B4 ZnO, Ag_Zn, charge +1, spin 1, about Cs symmetry, nucleus: Zn with 4 O at 1.95 to 2.03 Å, 3.24 Å from the atom with the most spin
functional: HSE06
remark: the isotropic part lacks core polarization
⁶⁷Zn isotropic hyperfine interaction A_iso: -5.51 MHz
⁶⁷Zn dipolar hyperfine coupling T (A∥ = a_iso + 2T): 0.52 MHz